First-principles data

compound & case & method & remark & mean length of the S-Si bonds to the surface [Å] & mean Bader charge of a molecule's largest adsorbed fragment [e] & change in the cell's dipole moment from the uninhibited surface (positive if its positive end points outward) [e Å] \\
\hline
amorphous SiO2 with 4.1 OH per nm² & full inhibitor layer of 1,2-ethanedithiol (bound by ethanedithiol → C2H5S2* + H*, opening a bond of the surface), 1.45 nm² cell, 3.4 molecules per nm² & r²SCAN+rVV10 & one patch of a glass that a learned potential made; sensitive to the site; the slab has a lower form; this layer may not form & 2.12 & -0.68 & -0.28 \\